TiSn2PtS8 [P2/m], neutral Pt interstitial, 24-atom cell
functional: DFT-LDA
remark: doubtful: it relaxed to a cell whose proportions differ from the given one's by over 8%
DOS near EF (about ±0.4 eV): 0.197 states/eV per atom

Sc4SiTe3(100) surface [I4/mmm], 5.7 Å film
functional: DFT (PBEsol)
work function φ: 3.80 eV

Pd8AuSn2(001) surface [Immm], 6.0 Å film
functional: HSE06 hybrid DFT
DOS near EF (about ±0.2 eV): 0.408 states/eV per atom

ordered In0.4Al0.6P0.2As0.8(010) surface [Cm], 8.2 Å film
functional: HSE06 hybrid DFT
calculated Eg^dir: 1.870 eV

Y2AgZn4Al3 [C222], Co_Zn center (site 2 of 3), 1 in 12
functional: BEEF-vdW
remark: doubtful: it includes the strain energy of another functional's geometry
substitution energy E_sub: 0.07 eV

MgNi3(10-10) surface [P63/mmc], 8.9 Å film
functional: CHGNet 0.3.0 (machine-learned potential)
surface energy per unit area: 1.08 J m-2

Cd3ZnTe4 [Pmc21], neutral Te vacancy (site 4 of 4), 32-atom cell, from the pure elements
functional: DFT (PBEsol)
formation enthalpy: 2.66 eV

Ta3Ru [Pm-3n], N_i^{0} center, 32-atom cell, Ta-rich
functional: BLYP
remark: doubtful: it includes the strain energy of another functional's geometry
formation enthalpy: 0.85 eV